| Formula | Space group | Functional | Average Bi-site bond length (6 nearest neighbors) [angstrom] |
|---|---|---|---|
| TaBiV2O10 | No. 6 | GGA-PBE | 2.123 |